DFT results

Compound, Case, Theory, Remark, ⁶⁷Zn C_Q [MHz]
low-density a-InGaZnO4 model with ρ = 5.53 g·cm⁻³, "Zn atom (bonded to 3 O at 1.87 to 1.93 Å), defect-free, quenched sample 3", LAK on r²SCAN geometries, such values missed their lab check; a learned potential made the glass, 53.8